Q: What does r2SCAN meta-GGA give for the Σ7 (321)[-111] symmetric tilt grain boundary in bcc Fe (remark: r2SCAN probably overstates its magnetism)?
A: The nearest-neighbour Fe–Fe distance is 2.33 angstrom.